{"formula": "ZrB2", "sg": "P6/mmm", "case": "AlB2-type structure, in shear on (11-22) along [11-2-3], other stresses relaxed", "xc": "r²SCAN", "separation of the neighboring boron atoms pulled apart most when sheared to 0% strain [Å]": 1.829, "separation of the neighboring boron atoms pulled apart most when sheared to 1.4% strain [Å]": 1.838, "separation of the neighboring boron atoms pulled apart most when sheared to 3.5% strain [Å]": 1.853, "separation of the neighboring boron atoms pulled apart most when sheared to 7% strain [Å]": 1.880, "separation of the neighboring boron atoms pulled apart most when sheared to 10.5% strain [Å]": 1.911, "separation of the neighboring boron atoms pulled apart most when sheared to 14% strain [Å]": 1.943}